Computed values

Within r²SCAN+D3(BJ), orthorhombic Ga3AlBAs5 (Imm2) is found to have a mean electron effective mass of 0.17 m_e.
Within SevenNet-0 (machine-learned potential), the (101) surface plane of tetragonal Fe2Si (P4/mmm) (film 10.5 angstroms in thickness) is found to have a surface energy of 2.0 J/m2.
tetragonal YAsTe (P4/nmm) was studied in DFT (LDA), where its density of states within about 0.4 eV of the Fermi level equals 0.335 states/eV per atom.
Within DFT (LDA), a neutral Y vacancy in Ba2YAuO6 (Fm-3m) (40-atom cell) is found to have a net spin moment of the cell of 2.999 μB and a largest spin moment on one atom of 0.292 μB.
Within r²SCAN-L, a neutral Ti_Zr center in tetragonal Zr2TiNi4Sb4 (I-42m) (33-atom supercell, elemental reference states) (remark: doubtful: it includes the strain energy of another functional's geometry) is found to have a formation energy of 0.4 eV.
Within AM05, Ti substituting for Co in CoSn2 (I4/mcm) (1 in 8) (remark: doubtful: it includes the strain energy of another functional's geometry) is found to have a substitution energy of -0.1 eV.
A neutral Cu_Y center in tetragonal YCu4P2 (P42/mnm) (supercell of 28 atoms) was studied in N12, where its density of states within about 0.4 eV of the Fermi level equals 0.231 states/eV per atom.
The (001) surface plane of orthorhombic Ru5PdGa6 (Immm) (film 19.1 angstroms in thickness) was studied in r²SCAN+rVV10+SOC (remark: doubtful: it includes the strain energy of another functional's geometry), where its surface energy equals 2.2 J/m2.
The (100) surface of BaMg2O3 (Immm) (7.1 Å film) was studied in HISS (remark: doubtful: it includes the strain energy of another functional's geometry), where its surface energy equals 1.3 J/m2.
Sc2PdSi2 (P4/mbm) was studied in DFT (PBEsol), where its elastic constant C33 equals 203.4 GPa, its elastic constant C44 equals 96.91 GPa, its Poisson's ratio (Hill average) equals 0.241, its longitudinal speed of sound in a polycrystal equals 6.835 km/s, its transverse speed of sound in a polycrystal equals 3.993 km/s and its elastic Debye temperature equals 517.5 K.
Within DFT (PBEsol), monoclinic GeGaF5 (C2/c) is found to have a mean electron effective mass of 0.88 m_e.
A neutral V_Se center (site 1 of 2) in monoclinic Sn5HgSe6 (C2/m) (36-atom supercell, elemental reference states) was studied in DFT (LDA), where its formation energy equals 0.7 eV.